Within PET-OMat-S (machine-learned potential), the (001) surface of Ti2VGe6 (space group C222) (6.7 Å film) is found to have a surface energy of 1.24 J m-2. Within HISS, the (0 1 0) surface plane of monoclinic HgZn4S3Te2 (space group Cm) (4.1 Å film) (remark: doubtful: it includes the strain energy of another functional's geometry) is found to have a surface energy of 0.22 J m-2. The (11-20) surface of Sn3P4 (space group R-3m) (8.2 Å film) was studied in HSE (remark: doubtful: it includes the strain energy of another functional's geometry), where its surface energy equals 0.44 J m-2. The (1 0 0) surface plane of triclinic Cu8GaAl2 (space group P-1) (7.1 Å film) was studied in HSE (remark: doubtful: it includes the strain energy of another functional's geometry), where its surface energy equals 1.55 J m-2.